Computed values

r2SCAN+rVV10 predicts that La10Ru5Br4 (C2/m) has a mean atomic volume of 30 Å^3/atom. r²SCAN gives SrGd<sub>6</sub>Pd<sub>3</sub> (P6<sub>3</sub>mc, no. 186) a ρ<sub>calc</sub> of 7.84 g cm⁻³, a signed distance to the hull of all other phases (positive above) of 73 meV per atom, a cohesive energy E<sub>c</sub> of 4.28 eV per atom and a N(E<sub>F</sub>) of 0.67 per eV per atom. r²SCAN predicts that Y<sub>2</sub>Co<sub>2</sub>Zn (Immm, no. 71) has a total magnetic moment per atom of 0.4 μ_B/atom. PBE against the same structure gives Fe2P-type HfO<sub>2</sub> (compare: structure) an energy with respect to the lower-energy polymorph reported for the trial (PBE) of 172 meV per atom.